Simulation summary

Compound & Symmetry & System & Functional & Remark & Result \\
\hline
Sc4Ni2ZnGa & R-3m, no. 166 & Pt atom occupying a Ni lattice site, substituted fraction x = 1/8 & DFT (PBEsol) & - & substitution energy -1.61 eV \\
Hf4SSe6Te & P3m1, no. 156 & neutral Se-site vacancy (site 5 of 6), 36-atom supercell, referenced to the pure elements & MS-PBEl & doubtful: it includes the strain energy of another functional's geometry & defect formation energy 3.33 eV \\
(10-10)-oriented Ti2NbRu6Al3 surface & P-3m1, no. 164 & film thickness 7.4 Å & optPBE-vdW & doubtful: it includes the strain energy of another functional's geometry & surface energy 2.70 J/m2 \\
ScIn4GaN6 & Cm, no. 8 & neutral In-site vacancy (site 1 of 4), 36-atom supercell, referenced to the pure elements & PET-OMat-S (machine-learned potential) & - & defect formation energy 5.99 eV \\
zirconium monotelluride & P-6m2, no. 187 & Ca atom occupying a Zr lattice site, dopant: Ca, 12.5% & v2-sregTM & - & density of states within about 0.4 eV of the Fermi level 0.588 states/eV per atom \\
(111)-oriented Sc2Ir6B surface & Fm-3m, no. 225 & film thickness 9.2 Å & r²SCAN+SOC & - & calculated band gap 0.00 eV \\
AuCuSn2 & R-3, no. 148 & - & DFT (r2SCAN) & - & lattice constant a 7.375 Å; lattice constant c 15.91 Å; density 9.932 g/cm³; mean distance to the nearest neighbour 2.637 Å; shortest distance between two atoms 2.579 Å \\
(11-20)-oriented IrRh2Pt surface & R-3m, no. 166 & film thickness 5.4 Å & DFT (PBEsol) & - & density of states within about 0.2 eV of the Fermi level 1.940 states/eV per atom \\
Na4InBr5 & I4/m, no. 87 & - & DFT (r2SCAN) & - & volume 28.7 Å³/atom \\
Pd2Au7CuSn6 & Pm & Ag substituting for Au (site 6 of 7), 1 in 14 & r²SCAN+SOC & - & density of states within about 0.4 eV of the Fermi level 0.337 states/eV per atom \\
Ba2SrPbSe4 & P2/m, no. 10 & neutral Pb on the Se site (next to 3 Ba, 2 Pb and 1 Sr), 32 atoms per supercell & DFT (PBEsol) & - & net spin moment of the cell 2 μB; largest spin moment on one atom 0.641 μB \\
La2Ru2GeSi & P4mm, no. 99 & Pb atom occupying a Si lattice site, substituted fraction x = 1/4 & DFT (r2SCAN) & - & density of states within about 0.4 eV of the Fermi level 0.668 states/eV per atom \\
ScFe4Al8 & I4/mmm, no. 139 & neutral Sc on the Fe site, 26-atom supercell, referenced to the pure elements & DFT (PBEsol) & - & defect formation energy 2.00 eV \\
(10-10)-oriented yttrium fluoroselenide surface & P6_3/mmc, no. 194 & film thickness 7.0 Å & hybrid DFT (HSE06) & - & calculated smallest direct gap 3.418 eV \\
Pd2Ag7 & P-31m, no. 162 & In atom occupying an Ag lattice site (next to 10 Ag and 2 Pd), substituted fraction x = 1/21 & DFT (r2SCAN) & doubtful & density of states within about 0.4 eV of the Fermi level 0.367 states/eV per atom \\
(100)-oriented MgScHf surface & P4/nmm, no. 129 & film thickness 11.1 Å & hybrid DFT (HSE06) & - & density of states within about 0.2 eV of the Fermi level 0.715 states/eV per atom \\
(0001)-oriented ilmenite-type zinc metastannate surface & - & film thickness 9.4 Å & rigid-ion Morse (force field) & - & surface energy 0.88 J/m2 \\
TiPdGe & P31m, no. 157 & vanadium atom occupying a Ti lattice site, substituted fraction x = 1/9 & MACE-MPA-0 (machine-learned potential) & - & substitution energy 1.06 eV \\
Mg2GaAl3O8 & R3m, no. 160 & neutral O-site vacancy (next to 3 Al and 1 Mg), 56-atom supercell, referenced to the pure elements & N12 & doubtful: it includes the strain energy of another functional's geometry & defect formation energy 6.68 eV \\
Rb2WClI4Br & I4mm & - & PET-MAD-S 1.6 (machine-learned potential) & - & volume 37.2 Å³/atom \\
Cs2PoAt6 & Fm-3m & - & PET-MAD-S 1.6 (machine-learned potential) & - & longitudinal speed of sound in a polycrystal 1.551 km/s; transverse speed of sound in a polycrystal 0.898 km/s; elastic Debye temperature 79.14 K \\
Th3P4-type Pa3As4 & - & P atom occupying an As lattice site, substituted fraction x = 1/16 & hybrid DFT (HSE06) & - & density of states within about 0.4 eV of the Fermi level 0.968 states/eV per atom \\
YSc2InN4 & P2/m & neutral In-on-Y antisite, 32-atom cell, from the pure elements & rev-vdW-DF2 & doubtful: it includes the strain energy of another functional's geometry & defect formation energy 4.19 eV \\
Ti3In & Pm-3m & (111) surface, 9.5 Å film & vdW-DF3-opt2 & - & work function 4.53 eV \\
orthorhombic copper zinc silicon sulfide & - & Ga atom occupying a Zn lattice site, substituted fraction x = 1/4 & PET-OMat-S (machine-learned potential) & - & substitution energy 1.08 eV \\
YCu2Si2 & Fmmm, no. 69 & - & MACE-MPA-0 (machine-learned potential) & - & bulk modulus 116 GPa \\
Mg3AgCu2 & P4/mmm, no. 123 & - & DFT (r2SCAN) & - & energy of formation -0.11 eV/atom \\
Y2CSe & P6_3/mmc, no. 194 & - & DFT (r2SCAN) & - & lattice constant a 3.765 Å; lattice constant c 13.25 Å \\
MnRuNiGa & F-43m & - & DFT-LDA & - & density of states within about 0.4 eV of the Fermi level 0.793 states/eV per atom; spin polarisation near the Fermi level 37.33 %; largest spin moment on one atom 2.987 μB; magnetocrystalline anisotropy (positive for an easy axis) 0.000 meV/atom; magnetocrystalline anisotropy per volume (positive for an easy axis) 0.000 MJ/m³; orbital moment of the most magnetic element 0.038 μB \\
Sc3BC3 & P4/mmm, no. 123 & neutral Sc-site vacancy (6-fold site), 28 atoms per supercell & DFT (PBEsol) & - & density of states within about 0.4 eV of the Fermi level 0.249 states/eV per atom \\
In3AlAs2Sb2 & C2, no. 5 & Si atom occupying an Al lattice site, substituted fraction x = 1/5 & PET-OMat-S (machine-learned potential) & - & substitution energy 0.96 eV \\
Cs2NaCoF6 & R-3m, no. 166 & Sr atom occupying a Na lattice site, substituted fraction x = 1/4 & DFT (r2SCAN) & - & calculated gap between filled and empty levels 0.000 eV \\